DFT results

## AlGaB₂Sb₄ [No. 25], biaxial ε_∥ = +1%, (001) plane
PET-OMat-S (machine-learned potential) results
remark: without LO-TO splitting
highest phonon wavenumber at q = 0 (without LO–TO splitting): 494 cm^-1